Formula, System, Theory, Remark, "E_TS(covered) − E_TS(clean), both relative to the gas phase [eV]"
surface reaction MoF6_ads → MoF5_ads + F_ads on Mo(110) with 14.3 × 10¹⁴ cm⁻² of preadsorbed Zn, 1.12 nm² surface supercell, r2SCAN+rVV10//rev-vdW-DF2, the same calculation in rev-vdW-DF2 missed its lab check on clean surfaces' barriers; DFT didn't follow the whole path; the clean surface's value is doubtful; it binds differently on the clean surface, 1.24
the reaction Ru(acac)2(CO)2* → Ru(CH3C(O)CHC(CH2)O)(acac)(CO)2* + H* on Ru(0001) precovered with 12.6 Si per nm², "1.59 nm² cell, acac: acetylacetonate", rev-vdW-DF2, "this method missed its lab check on clean surfaces' barriers; the layer has a lower arrangement that the search missed; the barrier may be far too high, as the path may not begin at the reactant's lowest pose; the surface itself rearranges; the layer rearranges into a lower form than its reference; the search may have missed a lower arrangement of the layer; only an estimate, as no saddle converged; it binds differently on the clean surface", 2.75
silicon-assisted abstraction IrF6* + Si* → IrF5* + SiF* on Ir(111) precovered with 7.8 Si per nm², 1.03 nm² surface supercell, optB88-vdW//rev-vdW-DF2, "the same calculation in rev-vdW-DF2 missed its lab check on clean surfaces' barriers; only an estimate, as no saddle converged; it binds differently on the clean surface; the top lies below the separated reactants or products", -2.51
reaction RhCp(CO)2* + O* → Rh(cyclo[CCHCHCHCH])(CO)2* + OH* on Rh(111) precovered with 5.1 O per nm², 1.57 nm² surface supercell, r2SCAN+rVV10//rev-vdW-DF2, the same calculation in rev-vdW-DF2 missed its lab check on clean surfaces' barriers; the slab's lower magnetic state isn't used; the clean surface's cell may differ in width; it binds differently on the clean surface, 1.51